- bare Ru(0001), reaction SiH3* → SiH2* + H* (further dissociation; following SiH4 → SiH3* + H*; the grafted Si is bonded to three Ru of the surface), 1.01 nm² cell: r²SCAN+rVV10 (remark: other bonds change too) Bader charge on the reacting Ru atom in the transition state -0.01 e, Bader charge on the reacting Si atom in the transition state 1.37 e, Bader charge on the reacting H atom in the transition state -0.18 e